- monoclinic Y5LuN6 (C2/m): r²SCAN (remark: without LO-TO splitting) highest zone-center phonon frequency 575 cm⁻¹
- monoclinic Sr2Ca4TeSeS4 (C2): r²SCAN hole mass (harmonic mean over directions) 0.512 m_e, highest zone-centre vibration of the computed cell 245.3 cm⁻¹, energy of mixing from Sr2Ca4TeSe5 and Sr2Ca4TeS5 in the C2 structure 3.767 meV/atom
- trigonal RuIr2 (P-3m1): r²SCAN lowest optical phonon at the zone centre (negative if imaginary) 91.99 cm⁻¹
- Sr4N2HI (R-3m): GGA-PBEsol calculated band gap 1.90 eV
- orthorhombic Sr3Ga2SnGe (Imm2): HSE (remark: without LO-TO splitting) highest zone-center phonon frequency 255 cm⁻¹
- trigonal Ba3Au2Zn2As4 (P-3m1), +1.5% uniaxial strain parallel to [1-100]: r²SCAN energy relative to the unstrained cell 1.456 meV/atom, uniaxial stress, positive in tension 1.270 GPa
- cubic LaAlF6 (Fm-3m): r²SCAN (remark: doubtful) hole mass (harmonic mean over directions) 5.759 m_e
- CdInGaSe2Te2 (C2), -1.2% uniaxial strain along [001]: HSE calculated smallest direct gap 1.754 eV
- CsNbTeO6 (P312): RPA@r2SCAN formation energy -1.95 eV per atom
- AgInTe2 (I-42d), at 1.5 GPa: HISS lowest optical phonon at the zone centre (negative if imaginary) 30.87 cm⁻¹
- monoclinic V4CN3 (P2/m), constrained to the Nb4CN3 lattice: HSE density of states within about 0.2 eV of the Fermi level 0.367 states/eV per atom
- tetragonal Fe4Pd6ZnAg (I4/mmm): LDA (VWN) net magnetic moment 1.12 μB per atom
- tetragonal Cs2MgH4 (I4/mmm): HSE lowest optical phonon at the zone centre (negative if imaginary) 60.63 cm⁻¹
- triclinic Sc3In3Sn2GeAl3 (P-1): r²SCAN mean distance from Ge to its 12 nearest neighbours 3.058 Å
- rhombohedral ordered In0.5Ga1.5NAs (R3m): GGA-PBEsol volume 17.7 Å³ per atom
- trigonal In2NP (P3m1), -0.75% isotropic strain within the (0001) plane: r²SCAN energy relative to the unstrained cell 1.167 meV/atom, mean in-plane stress, positive in tension -1.241 GPa
- tetragonal GaSb4P2As3 (I-4m2): r²SCAN density 5.023 g/cm³, mean distance to the nearest neighbour 2.609 Å, lattice constant a 3.923 Å, lattice constant c 36.24 Å, mean distance from the Sb site to its 4 nearest neighbours 2.753 Å
- rhombohedral AlZn3 (R-3m): vdW-DF-cx density of states within about 0.2 eV of the Fermi level 0.290 states/eV per atom, mean Fermi velocity 13.74 10⁵ m/s
- LaPd5P (P4/mmm): r2SCAN+SOC volume 17.1 Å³ per atom
- NaCdPO4 (I-4), +3% biaxial strain in the (100) plane, other dimensions held: HSE06+BSE binding energy of the lowest direct exciton 1.224 eV, energy of the lowest bright exciton 4.240 eV, refractive index at 589 nm with excitons 1.666
- InGaAsSb (R3m): HSE calculated band gap 0.00 eV
- Ca2Au2AsBi (P3m1): PET-MAD-S 1.6 (machine-learned potential) elastic constant C44 24.11 GPa, Poisson's ratio (Hill average) 0.299, longitudinal speed of sound in a polycrystal 3.103 km/s, transverse speed of sound in a polycrystal 1.662 km/s, elastic Debye temperature 190.2 K
- RbLaSe2 (P-3m1): LMBJ calculated band gap 2.87 eV
- orthorhombic ordered Sn0.5Ge0.25Si0.25O2 (Imm2): evGW0@r2SCAN calculated band gap 4.12 eV